Simulation summary

HfTi₅ in Amm2; r²SCAN; average volume per atom: 18.2 Å^3/atom
GaInPt in P4/nmm; HSE06; average volume per atom: 19.6 Å^3/atom